First-principles data

At the r²SCAN+rVV10 level, La3InBr3 (space group Pm-3m) shows a magnetization M of 0.0 μB/atom.
According to DFT (r2SCAN), Hf2Ge3Sb (space group P4mm) has a magnetization M of 0.0 μB/atom.
At the r²SCAN+U level, CaNiO3 (space group P6322) shows a magnetization M of 0.0 μB/atom.
According to DFT (PBE), LuNbN2 (space group P63/mmc) has a magnetization M of 0.0 μB/atom.